Simulation summary

crystal	space group	system	functional	remark	result
orthorhombic antipolar HfO2 (space group No. 61, Pbca) containing lanthanum on 3.12% and tantalum on 3.12% of its cation sites	-	fully relaxed, single Hf30LaTaO64 SQS	r2SCAN+rVV10	-	mean Bader net atomic charge on lanthanum 2.15 e; mean Bader net atomic charge on hafnium 2.73 e; mean Bader net atomic charge on tantalum 3.04 e; mean Bader net atomic charge on oxygen -1.36 e
Mg substituting for Co at the Σ11 (113)[1-10] symmetric tilt grain boundary in fluorite CoSi2	-	2.13 solute atoms per nm²	r2SCAN + Landauer transport	this method missed its lab check on pure metals' clean boundaries; may not be converged	excess specific resistance relative to the clean boundary -0.29 fΩ m²; specific resistance (resistance × area) 1.70 fΩ m²; mean electron reflection probability 57.6 %; Landauer–Büttiker conductance per unit area 0.3396 ×10¹⁵ S/m²
4H-SiC (P63mc) doped with aluminum to 1.3×10²¹ cm⁻³ (2.78% of the silicon sites)	-	periodic array of neutral dopants, site beside 4 C (hexagonal), at the undoped r2SCAN lattice, site symmetry 3m	r²SCAN	not checked against measurements; another form is close in energy, and other methods may prefer it	(c − c₀)/c₀ expected on cell optimisation 0.227 %; lattice strain perpendicular to the c axis upon cell relaxation 0.121 %; linear lattice strain per unit dopant concentration 1.16 Å³; computed bandgap shift caused solely by the dopants' lattice strain -0.005 eV
amorphous In-Ga-Zn-O (In:Ga:Zn = 5:1:6)	-	O atom (bonded to 2 In and 2 Zn at 1.99 to 2.22 Å), defect-free, melt-quenched sample 4	r2SCAN with semicore states	such values missed their lab check; a learned potential made the glass	C_Q(¹⁷O) 1.40 MHz
hexagonal gallium nitride	-	B–Ga complex (B_{Ga}–Ga_{i}), in the q = +1 charge state	r²SCAN	-	Bader atomic charge at a single Ga site (distance to defect centre: 3.1 Å) 1.62 e; ⟨q_Bader⟩ over 4 N atoms at 3.2 Å from the defect centre -1.60 e; Bader atomic charge at a single Ga site (distance to defect centre: 3.5 Å) 1.63 e
ordered Ge0.25Si0.75	P-4m2	interstitial P atom, ordered phase of the alloy	HSE	-	minimum P–Si interatomic distance in charge state +1 2.23 angstrom; minimum P–Si interatomic distance in charge state 0 2.17 angstrom; minimum P–Si interatomic distance in charge state -1 2.15 angstrom
the gas-phase reaction Hf(CH3O)3Cp + Si(NH2)4 → Hf(NHSi(NH2)3)(CH3O)3 + CpH	-	second reactant: a molecular model of an amino group; surface modeled: silicon nitride	ωB97X-D3(BJ)	-	length of the reacting Hf–C bond in the first reactant 2.51 angstrom; Hf–C Mayer bond order in the first reactant (reacting bond) 1.56; Hirshfeld stockholder charge of the first reactant's hafnium atom 0.73 e; internuclear distance of the reacting H–N bond in the second reactant 1.01 angstrom; H–N Mayer bond order in the second reactant (reacting bond) 0.95
silicon-I	-	Al–Ga complex (Al_{Si}–Ga_{Si}), charge -1, spin 1/2, about C3v symmetry, nucleus: Si with 4 Si at 2.35 to 2.36 Å, 5.83 Å from the atom with the most spin, mean of 3 alike	r2SCAN on HSE06 geometries	-	Voronoi spin population of the atom 0.014 electrons